DFT results

Calculations on Zn5Se4Te in P3m1 with HSE06 yield a calculated bandgap energy of 1.50 eV.
With mBJ, we obtain for K₂PbZn₂S₄ in #12 a calculated bandgap energy of 2.51 eV.
With HISS, we obtain for HgCr₂O₄ (mercury chromite) in #141 (-2% equibiaxial strain in (100)) a calculated bandgap energy of 3.73 eV.
With mTASK, we obtain for MnRu₃Co₂ in #38 a calculated bandgap energy of 0.00 eV.